{"formula": "CuTe(001) on top of Ga2AsP(100) [zincblende (110)], coincidence cell 2", "xc": "r²SCAN+rVV10", "d_min (film–substrate) [angstrom]": 3.21, "interface dipole (ID) [eV]": -0.417}
{"formula": "ordered ZnSe0.25S0.75", "sg": "P-43m, No. 215", "xc": "DFT (r2SCAN)", "r2SCAN work of adhesion to Ag(001) [J m-2]": 0.43}
{"formula": "NbB2(10-11) on top of Al(100)", "xc": "r²SCAN+rVV10", "ideal work of separation [J m-2]": 2.41, "d_min (film–substrate) [angstrom]": 2.18, "work function difference (NbB2 minus Al) [eV]": 0.0967}
{"formula": "CaCN2(01-12) on top of Ag4SiO4(111)", "xc": "r²SCAN+rVV10", "ideal work of separation [J m-2]": 0.890, "d_min (film–substrate) [angstrom]": 2.11, "interface dipole (ID) [eV]": -0.242}